First-principles data

Zr5Sn3C (P6_3/mcm) by LDA -> density of electronic states g(E) within roughly 0.4 eV on either side of the Fermi level 0.570 states/eV per atom
IrAsTe (P213), (001) surface, 15.4 Å film by r²SCAN -> conduction band minimum below the vacuum level 4.57 eV
half-Heusler NbCoGe(110) surface, 18.0 Å film by r²SCAN -> ionization potential 4.31 eV
TaZn7 (Fm-3m), neutral Ta antisite on the Zn site (TaZn) (next to 12 Zn), 32-atom cell by GGA-PBEsol -> density of electronic states g(E) within roughly 0.4 eV on either side of the Fermi level 0.311 states/eV per atom
Pb3SnSe4(100) surface (I4/mmm), 6.1 Å film by LDA -> ionization potential 4.58 eV
Fe6Ga2N (P4/mmm), substitutional Mn impurity at the Fe site (MnFe) (12-fold site), 1 in 24 by r2SCAN+rVV10 -> density of electronic states g(E) within roughly 0.4 eV on either side of the Fermi level 0.580 states/eV per atom, degree of spin polarisation around EF -48.44 %, total magnetic moment per cell 60.52 Bohr magnetons, highest spin moment of any atom 3.333 Bohr magnetons
Ca3SiO (Imma), Zr substituting for Ca (10-fold site), 1 in 18 by r2SCAN+D3(BJ) (remark: doubtful: it includes the strain energy of another functional's geometry) -> substitution energy E_sub 1.82 eV
InGaAl2B2Sb6 (C2) by HISS -> computed energy band gap 0.63 eV
NiAs-type AlAs (P6_3/mmc), substitutional N impurity at the As site (NAs), 1 in 24 by HSEsol -> density of electronic states g(E) within roughly 0.4 eV on either side of the Fermi level 0.154 states/eV per atom
gamma-Ag2WO4 (Fd-3m) by r²SCAN -> me* 0.62 m0
AlB3N4(11-20) surface (R3m), 5.4 Å film by GGA-PBEsol -> conduction band minimum below the vacuum level 2.45 eV
inverse perovskite Ba3PbO by vdW-DF -> computed energy band gap 0.00 eV
keatite (SiO2) (P43212), Ir substituting for Si (site 1 of 2), 1 in 12 by r²SCAN (remark: doubtful: the run may have ended in a false, metastable or unconverged electronic or spin state) -> substitution energy E_sub 10.02 eV
HfNi7As2(100) surface (I4/mmm), 7.4 Å film by r2SCAN+SOC -> vacuum work function 4.47 eV
BaPtBi(11-20) surface (P6_3/mmc), 7.0 Å film by r²SCAN -> vacuum work function 3.46 eV
HfSb (P2_13) by r2SCAN+SOC -> computed energy band gap 0.00 eV